We ran r2SCAN on Ni3Al in Pm-3m (L12 structure, in shear on (111) along [-1-12], other stresses relaxed) and found that its shear force per unit deformed area at 1.4% shear strain is 0.98 GPa, its shear force per unit deformed area at 3.5% shear strain is 2.65 GPa, its shear force per unit deformed area at 7% shear strain is 6.00 GPa, its shear force per unit deformed area at 10.5% shear strain is 9.39 GPa and its shear force per unit deformed area at 14% shear strain is 12.9 GPa.
When InAs in F-43m (in shear on (111) along [1-10], other stresses relaxed) is calculated with r2SCAN, the shear force per unit deformed area at 1.4% shear strain is 0.32 GPa, the shear force per unit deformed area at 3.5% shear strain is 0.78 GPa, the shear force per unit deformed area at 7% shear strain is 1.54 GPa, the shear force per unit deformed area at 10.5% shear strain is 2.23 GPa, the shear force per unit deformed area at 14% shear strain is 2.84 GPa and the shear force per unit deformed area at 17.5% shear strain is 3.34 GPa.
We ran r2SCAN on TiO2 in P42/mnm (rutile-type structure, in shear on (110) along [001], other stresses relaxed) (remark: past the first instability in r2SCAN) and found that its shear force per unit deformed area at 3.5% shear strain is 4.48 GPa, its shear force per unit deformed area at 7% shear strain is 8.87 GPa, its shear force per unit deformed area at 10.5% shear strain is 13.1 GPa, its shear force per unit deformed area at 14% shear strain is 17.0 GPa, its shear force per unit deformed area at 17.5% shear strain is 20.2 GPa and its shear force per unit deformed area at 21% shear strain is 22.5 GPa.
When BaF2 in Fm-3m (fluorite-type structure, in shear on (111) along [11-2], other stresses relaxed) is calculated with r2SCAN (remark: past the first instability in r2SCAN), the shear force per unit deformed area at 28% shear strain is 7.27 GPa, the shear force per unit deformed area at 31.5% shear strain is 8.16 GPa and the shear force per unit deformed area at 35% shear strain is 8.98 GPa.
We ran PBEsol on Fe in Im-3m (in shear on (112) along [11-1], other stresses relaxed) (remark: functionals differ widely for this metal) and found that its shear force per unit deformed area at 21% shear strain is 13.9 GPa.
When SiO2 in P41212 (α-cristobalite structure, in shear on (011) along [100], other stresses relaxed) is calculated with PBEsol (remark: past the first instability in r2SCAN), the shear force per unit deformed area at 49% shear strain is 16.3 GPa, the shear force per unit deformed area at 50.7% shear strain is 16.6 GPa, the shear force per unit deformed area at 52.5% shear strain is 16.5 GPa and the shear force per unit deformed area at 56% shear strain is 8.21 GPa.
When Nb in Im-3m (in shear on (112) along [11-1], other stresses relaxed) is calculated with PBEsol (remark: past the first instability in r2SCAN), the shear force per unit deformed area at 31.5% shear strain is 13.4 GPa, the shear force per unit deformed area at 35% shear strain is 14.3 GPa, the shear force per unit deformed area at 38.5% shear strain is 14.9 GPa, the shear force per unit deformed area at 42% shear strain is 15.1 GPa and the shear force per unit deformed area at 45.5% shear strain is 14.6 GPa.
We ran r2SCAN on an ordered substitutional alloy with Be occupying 1/8 of the In sites in InP in F-43m (neutral In7BeP8 cell of symmetry F-43m, in shear on (111) along [11-2], other stresses relaxed) and found that its shear force per unit deformed area at 21% shear strain is 3.69 GPa, its shear force per unit deformed area at 24.5% shear strain is 4.04 GPa, its shear force per unit deformed area at 28% shear strain is 4.34 GPa, its shear force per unit deformed area at 31.5% shear strain is 4.58 GPa, its shear force per unit deformed area at 35% shear strain is 4.78 GPa and its shear force per unit deformed area at 38.5% shear strain is 4.92 GPa.